PET-MAD-S 1.6 (machine-learned potential) run on SrAu2Ag2 (I4/mmm), Pd_Ag, substituted fraction x = 1/10 finished: substitution energy E_sub = -0.18 eV
HSE06 hybrid DFT run on Ca2Zn2SiGe (11-20) (P-6m2), film thickness 4.2 Å finished: ionization energy = 3.36 eV
r2SCAN meta-GGA run on CuTi2Si2 (C2/m) finished: volume = 14.2 A^3/atom
r2SCAN+D3(BJ) run on NbMoS2Se2 (P-6m2), neutral S_Mo, supercell size: 24 atoms finished: average outward relaxation of the first-neighbor shell around the defect = 0.063 Å
PBEsol+D3(BJ) run on K2Hg2AsSb (P3m1), (11-20) surface, 9.3 Å film finished: ionization energy = 3.91 eV
r2SCAN meta-GGA run on PdAl (P213), As substituting for Al, 1 in 16 finished: lattice parameter a = 4.874 Å, average bond length at the dopant site (7 nearest neighbors) = 2.620 Å, atomic volume change ΔΩ/Ω0 = 0.605 %
r2SCAN meta-GGA run on Cd5SeTe4 (I-4m2) finished: lattice parameter a = 4.586 Å, lattice parameter c = 32.23 Å
HSE06+D3(BJ) run on In2Ga2S3Te (P3m1) finished: calculated widest band gap in the vicinity of the Fermi level = 1.162 eV, calculated E_LUMO − E_HOMO = 1.162 eV
HSE06 hybrid DFT run on InGa6As4Sb3 (P1), neutral Sb-on-As antisite (site 1 of 4), 28-atom cell, from the pure elements (remark: doubtful: it includes the strain energy of another functional's geometry) finished: energy of formation = 0.44 eV
r2SCAN+D3(BJ) run on Sn5Ge3Si4 (P3m1), Al substituting for Ge (next to 3 Ge and 1 Sn), 1 in 9 (remark: doubtful) finished: substitution energy E_sub = 0.05 eV
MACE-MPA-0 (machine-learned potential) run on LaAuZnAs2 (11-20) (P3m1), film thickness 4.3 Å finished: surface energy = 0.61 J/m²
r2SCAN meta-GGA run on MoRh3Zn2 (P4/mmm), (101) surface, 5.4 Å film finished: surface energy = 2.18 J/m²
r2SCAN meta-GGA run on Co3PdNi (R3m) finished: compression modulus = 206 GPa
r2SCAN meta-GGA run on Mg2Zn3S2Te3 (Cm) finished: lattice parameter a = 7.278 Å, unit-cell edge length b = 4.202 Å, lattice parameter c = 17.46 Å
DFT-LDA run on potassium nitrite (001) (P21/c), film thickness 16.8 Å finished: ionization energy = 5.09 eV
r2SCAN meta-GGA run on Nb4MoGe3 (C2/c), neutral Mo_Ge (next to 2 Ge and 8 Nb), supercell size: 32 atoms finished: average outward relaxation of the first-neighbor shell around the defect = 0.007 Å, largest displacement magnitude among host-lattice atoms = 0.045 Å
HSE06 hybrid DFT run on ZrNb3O6 (R-3), Mo_Nb, substituted fraction x = 1/12 finished: lattice parameter a = 8.143 Å, lattice parameter c = 14.48 Å, average bond length at the dopant site (5 nearest neighbors) = 2.140 Å, atomic volume change ΔΩ/Ω0 = -0.401 %
r2SCAN+rVV10 run on YCuSTe (100) (P21/c), film thickness 12.4 Å finished: calculated electronic band gap = 0.82 eV
SOGGA run on cobalt monoboride (I41/amd) finished: electronic density of states near the Fermi level (within about 0.2 eV) = 0.724 states/eV per atom
r2SCAN meta-GGA run on Ti5Nb2Au (I4/mmm), neutral Ti vacancy (next to 8 Ti), 32-atom cell finished: average outward relaxation of the first-neighbor shell around the defect = -0.104 Å, largest displacement magnitude among host-lattice atoms = 0.148 Å
WC run on Cd2SnS2Se (11-20) (P3m1), film thickness 4.0 Å finished: EA = 3.38 eV
DFT-LDA run on Al8P5Sb3 (Amm2), S_P (site 1 of 4), substituted fraction x = 1/20 (remark: doubtful) finished: substitution energy E_sub = -0.03 eV
MACE-MPA-0 (machine-learned potential) run on NiZnGa (P42/mmc), neutral Ni vacancy, 24-atom cell, from the pure elements finished: energy of formation = 1.34 eV
MACE-MPA-0 (machine-learned potential) run on BaSr3Cu2Si4O14 (Cm) finished: E_f = -2.72 eV per atom
r2SCAN+D3(BJ) run on Cd5S2Se3 (100) (I-4m2), film thickness 4.2 Å finished: EA = 3.71 eV
PBEsol+DMFT run on cubic trihafnium tetranitride (I-43d), Cr_Hf, substituted fraction x = 1/12 finished: maximum PM-phase persistent d-shell moment = 2.085 μ_B, largest instantaneous d-shell magnetic moment = 2.517 μ_B
optPBE-vdW run on Mg8Ag6Sn (R-3), (11-20) surface, 8.0 Å film (remark: doubtful: it includes the strain energy of another functional's geometry) finished: surface energy = 0.79 J/m²
r2SCAN+rVV10 run on double perovskite LiLa2ReO6 (010), film thickness 5.7 Å (remark: doubtful: it includes the strain energy of another functional's geometry) finished: surface energy = 1.40 J/m²
HSEsol run on Ca2ScPd4Ge3 (P-4m2) finished: electronic density of states near the Fermi level (within about 0.4 eV) = 0.413 states/eV per atom, arithmetic mean of the Voigt and Reuss shear moduli = 28.66 GPa, isotropic Young's modulus in the Voigt–Reuss–Hill (VRH) scheme = 78.40 GPa, single-crystal elastic constant C11 = 133.4 GPa, single-crystal elastic constant C12 = 56.47 GPa, single-crystal elastic constant C13 = 99.75 GPa
r2SCAN meta-GGA run on Au8Cu3 (C2/m), neutral Au vacancy (site 4 of 4), 33-atom cell, Cu-rich finished: energy of formation = 0.62 eV
HISS run on PtIn5 (100) (I4/mcm), film thickness 7.0 Å (remark: doubtful: it includes the strain energy of another functional's geometry) finished: surface energy = 0.61 J/m²
GGA-PBEsol run on GeSi2 (P21/m), (010) surface, 7.8 Å film, hydrogen-capped finished: surface energy γ relative to the bulk crystal and gas-phase H2 = 0.214 J/m²